[DFT (PBEsol)] Ta3W3Mo2 (Immm), (010) slab, 11.3 Å film: E_surf = 3.17 J m-2
[DFT (PBEsol)] GaAlB2P4 (Cm), neutral B vacancy (site 1 of 2), 32-atom cell, from the pure elements: defect formation enthalpy ΔHf = 2.92 eV
[r2SCAN meta-GGA] Sn2Sb3O10 (C2/m): mean atomic volume = 13.4 Å^3/atom
[PET-OMat-S (machine-learned potential)] α-Fe, (110) slab, 11.8 Å film: E_surf = 2.58 J m-2 [expt.: Fe (bcc, Im-3m): mean surface energy 2.1 J/m²]
[HSE06 hybrid DFT] Pd4AgSn (C2/m), (100) slab, 8.4 Å film: calculated energy gap = 0.00 eV
[DFT (PBEsol)] Ru5Rh3Pt2 (P3m1), point defect Cu_Rh (site 3 of 3), 8.33% Cu: DOS within ~0.4 eV of EF = 1.137 states/eV per atom
[HSE06 hybrid DFT] Co4Sb4Te3S (P1) (remark: doubtful: it includes the strain energy of another functional's geometry): enthalpy of mixing ΔH_mix from the P21/c end members CoSbS and CoSbTe = 43.77 meV per atom
[r2SCAN meta-GGA] TiFe3Al2 (P4/mmm), (110) surface, 12.2 Å film (remark: doubtful): magnetic moment per atom = 0.55 Bohr magnetons per atom
[r²SCAN+D3(BJ)] Sb3Se4 (R-3m), point defect V_Sb⁰ (site 1 of 2), 49-atom cell, Se-rich: defect formation enthalpy ΔHf = -1.81 eV
[DFT (PBEsol)] Hf3MoN4 (C2/m): mean atomic volume = 11.0 Å^3/atom
[PET-OMAD-S (machine-learned potential)] D019 Ti3Sn (P6_3/mmc), point defect As_Sn, 1 in 6: energy of substitution = -0.59 eV
[SOGGA] Co10NiCu (P3m1), Ru substituting for Co (site 2 of 10), 3.33% Ru: DOS within ~0.4 eV of EF = 1.017 states/eV per atom, spin polarization near EF = -42.07 %, net spin magnetization integrated over the cell = 47.04 μB, maximum spin magnetic moment on a single atom = 1.639 μB
[BLYP] FeIr2Pt (I-4m2), (100) slab, 3.8 Å film: DOS within ~0.2 eV of EF = 1.150 states/eV per atom, spin polarization near EF = -10.16 %, maximum spin magnetic moment on a single atom = 3.166 μB
[r²SCAN+rVV10] MnTiVSe4 (P1), Cd substituting for Ti, 1 in 4 (remark: doubtful: it includes the strain energy of another functional's geometry): energy of substitution = 3.05 eV
[DFT (PBEsol)] BaTeSe2 (C2/c), (001) slab, 14.4 Å film: E_vac − E_CBM = 4.35 eV
[HSE06 hybrid DFT] MgTiIrPt (I-4m2), (100) slab, 10.3 Å film (remark: doubtful: it includes the strain energy of another functional's geometry): E_surf = 2.24 J m-2
[r2SCAN meta-GGA] Ca3Ni4In4 (I-43m): unit cell dimension a = 7.738 angstrom, density ρ = 5.836 g/cc, average distance from each atom to its closest neighbor = 2.673 angstrom, minimum interatomic distance = 2.478 angstrom
[r²SCAN+rVV10] TaVO5 (Pnma) (remark: doubtful: it includes the strain energy of another functional's geometry): heat of formation = -2.83 eV per atom
[DFT (PBEsol)] Ca4Mg3H14 (P31m), point defect V_Ca⁰ (site 2 of 2), 63-atom cell, from the pure elements: defect formation enthalpy ΔHf = 6.41 eV
[DFT-LDA] Mg6InGa5 (C2/m), (010) surface, 6.4 Å film: E_vac − EF = 3.69 eV
[r²SCAN+rVV10] B2 IrAl (Pm-3m), Sb substituting for Ir, 1 in 16 (remark: doubtful: it includes the strain energy of another functional's geometry): energy of substitution = 5.59 eV
[DFT (PBEsol)] brannerite UTi2O6, (110) slab, 3.4 Å film: maximum spin magnetic moment on a single atom = 1.408 μB
[PET-OMat-S (machine-learned potential)] TaW2Co12 (I4/m): polycrystalline shear modulus in the Voigt-Reuss-Hill approximation = 101.2 GPa, polycrystalline Young's modulus (Hill) = 260.3 GPa, elastic constant C11 = 315.7 GPa, elastic constant C12 = 127.7 GPa, elastic constant C13 = 165.4 GPa, elastic constant C33 = 278.8 GPa
[r2SCAN meta-GGA] Ba2Au4GaGe3 (P-4m2), point defect V_Ba⁰, 30-atom cell (remark: doubtful: the average over energy may be far from the value at the Fermi level itself, and can even change the other way): DOS within ~0.4 eV of EF = 0.472 states/eV per atom
[DFT-LDA] Ga2AlSb3 (P6_3mc), point defect V_Sb⁰ (next to 3 Al and 1 Ga), 36-atom cell, from the pure elements (remark: doubtful: it includes the strain energy of another functional's geometry): defect formation enthalpy ΔHf = 3.52 eV
[DFT-LDA] ScTiIrNi (F-43m), (110) slab, 4.4 Å film (remark: doubtful: it includes the strain energy of another functional's geometry): E_surf = 1.88 J m-2
[vdW-DF-cx] FeAl3Si2 (I4cm), neutral Al vacancy (9-fold site), 24-atom cell, from the pure elements (remark: doubtful: it includes the strain energy of another functional's geometry): defect formation enthalpy ΔHf = 1.37 eV
[optPBE-vdW] BaMgLaBiO5 (Imm2) (remark: doubtful: the cell and its end members may not have kept one structure): enthalpy of mixing ΔH_mix from the Immm end members BaMgLa2O5 and BaMgBi2O5 = -8.572 meV per atom
[HSE06 hybrid DFT] ScIn2AlN4 (P3m1): calculated widest gap in the density of states around EF = 1.958 eV, calculated E_LUMO − E_HOMO = 1.958 eV
[r2SCAN meta-GGA] ScIn2N3 (P-3m1), point defect Hf_Sc, 1 in 4 (remark: doubtful): energy of substitution = 1.28 eV
[HSEsol] Mn3Ni2 (P4/mmm), (101) slab, 10.8 Å film: E_vac − EF = 3.56 eV
[r2SCAN meta-GGA] Ta3Nb5C4 (P3m1), point defect Hf_Ta (site 1 of 3), 1 in 12: unit cell dimension a = 3.129 angstrom, c = 19.91 angstrom, average distance from the dopant site to its 3 nearest neighbors = 2.254 angstrom, change in average atomic volume = 0.472 %